{"compound": "Co-Pt-Cu-Al compound CoPtCuAl5", "system": "(110) film, thickness ≈ 8 Å", "method": "DFT (PBEsol)", "DOS within ~0.2 eV of EF [states/eV per atom]": 0.451, "highest spin magnetic moment among all atomic sites [Bohr magnetons]": 0.000}
{"compound": "ordered CoSn0.5Ge0.5", "space_group": "P2_1/c, No. 14", "system": "(001) slab, thickness t = 13.4 Å", "method": "HSE06 hybrid DFT", "DOS within ~0.2 eV of EF [states/eV per atom]": 0.356}
{"compound": "Ti-V compound TiV2", "space_group": "P6_3/mmc, No. 194", "system": "(10-10) slab, thickness t = 13.0 Å", "method": "SOGGA", "DOS within ~0.2 eV of EF [states/eV per atom]": 1.739}
{"compound": "Y5HfP6 (yttrium hafnium phosphide)", "space_group": "C2/m, No. 12", "system": "(010) slab, thickness t = 11.7 Å", "method": "DFT-LDA", "DOS within ~0.2 eV of EF [states/eV per atom]": 0.238}
{"compound": "Pr2NBi", "space_group": "P4/nmm, No. 129", "method": "r2SCAN meta-GGA", "DOS within ~0.2 eV of EF [states/eV per atom]": 1.591, "spin polarization around the Fermi energy [%]": 98.28, "highest spin magnetic moment among all atomic sites [Bohr magnetons]": 1.969}
{"compound": "Rb2MnCu2Te4", "space_group": "C2/m", "system": "(001) surface, 9.6 Å film", "method": "r2SCAN meta-GGA", "DOS within ~0.2 eV of EF [states/eV per atom]": 0.450, "spin polarization around the Fermi energy [%]": 39.58, "highest spin magnetic moment among all atomic sites [Bohr magnetons]": 4.134}
{"compound": "Ni-Sn compound NiSn4", "space_group": "P4/nbm, No. 125", "system": "(100) slab, thickness t = 12.5 Å", "method": "N12", "DOS within ~0.2 eV of EF [states/eV per atom]": 0.537}
{"compound": "Ag-Zn-Ga compound AgZnGa", "space_group": "P3m1, No. 156", "method": "r2SCAN+D3(BJ)-ATM", "DOS within ~0.2 eV of EF [states/eV per atom]": 0.299, "average Fermi velocity [10⁵ m/s]": 10.71}